Calculated properties

| Formula | Space group | System | Functional | Remark | Result |
|---|---|---|---|---|---|
| Ga dangling bond (backed by three N) after Br addition, near the interface of SiO2 on the polar faces of GaN | - | SiO2/GaN interface 1, gallium-polar (0001) orientation of the GaN, 0.7 Å into the GaN | HISS | one site in one model; one charge is only metastable; a lower structure may be missing; the passivant doesn't stay bonded at the defect; the defect moves or rebonds away from this site; its depth differs with its charge; the same calculation in HSE06 missed its lab check | Fermi level position above the GaN VBM where the stable charge state changes between -1 and -2 4.81 eV |
| thermal ALD of platinum films on Pt(111) from PtF6, with (CH3)2NNH2 as the second reactant | - | doses: 10 Pa for 2 s then 100 Pa for 10 s, with 5 s purges | a mean-field microkinetic model on optB88-vdW//rev-vdW-DF2 (worse than guessing on published processes) | this model missed its lab check; no growth of Pt, with solid PtF4 favoured; that may be false, as this functional puts deposition too far uphill; the outcome rests on a by-product's vapour pressure, which is very unsure | net growth per cycle (GPC) of Pt at 100 °C 0.00 atoms/nm² |
| H abstraction from Si2H6* forming SiH3SiH2* and H* on Rh(211) functionalized with 1.7 acac per nm² | - | 1.78 nm² cell, acac: acetylacetonate | r²SCAN+rVV10//rev-vdW-DF2 | the same calculation in rev-vdW-DF2 missed its lab check on clean surfaces' barriers; only an estimate, as no saddle converged; the slab's lower magnetic state isn't used | reverse activation energy relative to the separately adsorbed products 4.16 eV; transition-state energy relative to the gas-phase reactant 1.46 eV |
| In vacancy near the pseudomorphic In0.5Ga0.5As/InP(001) interface | - | 0.8 Å into InP from interface 1, local environment 2 As + 2 P | TASK | one site in one model; one charge is only metastable; the defect moves or rebonds away from this site; the same calculation in HSE06 missed its lab check | Fermi level position above the In0.5Ga0.5As VBM where the stable charge state changes between +3 and +2 -0.01 eV |
| isolated S atom on unsupported monolayer WSe2 (1H phase) with one upper-surface Se vacancy | - | saddle-point configuration for penetration | r²SCAN+rVV10 | bonds of the sheet break open; within the noise | 3rd highest harmonic vibrational frequency of the guest (sheet fixed) 87 cm^-1 |
| the first transition state in the aqueous cleavage of the Si-N bond of SiH(OH)2-NHSiH3 (a cluster model of silicon nitride) by HO2⁻ (keeping its O-O bond) | - | 3 further explicit waters, etchant at 1 mol/L, associative path; at this point: Si-O forms | ωB97M-V/SMD//B3LYP-D4 | - | bond order (Wiberg) of the Si–N linkage to the departing fragment 0.78; IAO charge on the central Si atom 1.61 e; charge of the departing N atom in the intrinsic atomic orbital basis -1.19 e; forming-bond Si–O Wiberg index 0.15 |
| Br at the coincidence-site interface formed by joining Cu(111) to Ru(0001) | - | one impurity atom per 0.72 nm², near-coincidence match of 13:12 surface cells, in-plane rotation 16.1°, misfit accommodated by straining the ruthenium -2.7% and -2.7% | DFT (PBEsol) | the same calculation in r2SCAN missed its lab check; an idealized interface, with no sites tried inside the Ru; the conductor would break within itself first | free-surface minus interface segregation energy per solute atom (Rice-Wang, negative = embrittling), with the solute on the Ru fracture surface -3.82 eV |
| clean W(110) surface | - | C atom (in C4H10AlO; bonded to 3 H and Al) of the adsorbed product of the step AlMe2(OiPr) → AlMe(OiPr)* + Me*, adsorption density 0.88 nm⁻² | r²SCAN ΔSCF on r²SCAN+rVV10 geometries | not checked against measurements; the product may have lower forms | initial-state part of the C 1s shift (relative to C bonded to 3 H and Al in gaseous AlMe2(OiPr), after adding the adsorbate-free surface's work function) 0.93 eV |
| pristine (-111) facet of m-HfO2 | - | C atom (bonded to 3 H and Al; C-Al 1.96 Å) of intact adsorbed AlMe3, adsorption density 0.76 nm⁻² | HSE06 ΔSCF on r²SCAN+rVV10 geometries | its lab check passed, but had no case like this | C 1s core-level binding energy (CLBE, from the surface's pre-adsorption vacuum level, aligned to one measured peak) 288.03 eV |
| α-AlF3 (01-12) surface with one additional AlF3 unit on it | - | ligand transfer F* + AlCl(CH3)2 → CH3* + AlFCl(CH3), which hands CH3 to the added Al atom (originally bonded to 5 F; already with 1 CH3 in place of as many F), 1.92 nm^2 surface supercell | HSE06-D3(BJ)//r²SCAN+rVV10 | not checked against measurements | pre-reaction adsorption energy, negative for a bound state -2.17 eV; ΔE_rxn (separated reactants → separated products) 0.38 eV; E(adsorbed products) − E(separated reactants) -2.52 eV; energy change on desorption of the gaseous product 2.89 eV |
| hexagonal La2O3 | P-3m1, #164 | N substituting for O (N_{O}), spin magnetic moments of 1 and 0 μB in charge states +2 and +1, respectively | HISS | one charge is never the lowest (negative U); such values missed their lab check | vertical PL energy, conduction band electron captured by the defect at q = +2 1.92 eV; optical ionization energy (vertical) for electron detrapping from charge +1 4.59 eV |
| amorphous indium zinc oxide with an atomic In:Zn ratio of 1:3 | - | O atom (bonded to 5 Zn; to 4 Zn without the defect; 3.86 Å from the defect) at an O vacancy (charge +2; the missing O was bonded to 1 In and 3 Zn; nearest metals Zn at 2.1 Å, Zn at 2.1 Å, In at 2.5 Å, Zn at 2.8 Å and In at 3.3 Å) | DFT (r2SCAN) | such values missed their lab check; a learned potential made the glass | ¹⁷O quadrupole coupling C_Q (eQV_zz/h) 2.54 MHz; EFG asymmetry parameter η 0.76 |
| Si4O5N2-covered Si(001) | - | Si atom (bonded to 1 P at 2.26 Å and 3 Si at 2.36 to 2.39 Å; bonded to the added P; 2.1 Å into the Si from the interface) at a Si dangling bond (backed by three Si, a centre of the Pb family) with P in place of the Si (charge 0; 0.9 Å into the Si from the interface) in a stack | PBEsol ΔSCF on HSE06 geometries | atoms' shifts narrowly missed their lab check; one small model of the interface; the frozen core made Si's shifts 12% too large in test molecules | BE(Si 2p) − mean BE(Si 2p inside defect-free Si) 0.34 eV; ΔE_init(Si 2p) relative to the mean binding energy inside the defect-free Si 0.25 eV; final-state component of the Si 2p CLS (vs. defect-free Si interior average) 0.09 eV |
| zircon (ZrSiO4) | - | N substituting for O (N_{O}), charge +3, spin 1, about C1 symmetry, nucleus: N with 1 O at 1.29 Å and 2 Zr at 2.54 to 2.89 Å, part of the defect and with the most spin | PBEsol on HSE06 geometries | this charge is never the stable one; a lower, rearranged state exists | ¹⁴N isotropic hyperfine coupling constant 19.8 MHz; ¹⁴N anisotropic hyperfine constant b (A∥ = a + 2b) -19.6 MHz; ¹⁴N quadrupole coupling constant e²qQ/h 2.66 MHz; N↑ − N↓ in the atom's Voronoi cell 1.388 electrons |
| interstitial hydrogen in amorphous indium gallium magnesium oxide (In:Ga:Mg = 1:1:1) | - | N = 154 atoms, sample 5 | HSE06 (relaxed in HSE06) + transition-state theory with r²SCAN prefactors | a learned potential made the glass; the activation energy is too high, to judge by measurements on In-Ga-Zn oxides | activation energy of the defect diffusion coefficient, charge +1, 100–400 °C 1.96 eV; log10 D0 (cm²/s), q = +1, 100–400 °C 0.3 |
| isolated V adatom on Ir(100) | - | - | DFT (PBEsol) | the same calculation in r2SCAN+rVV10 missed its lab check on barriers | adatom migration barrier for hopping in the most favorable direction 1.088 eV; exchange diffusion barrier with a surface atom 1.356 eV |